compound  space group  case  theory  result
B₂NP  Pmc2₁  (110) facet, 7.5 Å thick  SCAN  ionization potential 5.40 eV
Zr₂Ta₃Si₄  P2₁/c  (010) facet, 3.4 Å thick  DFT-PBEsol  work function 4.08 eV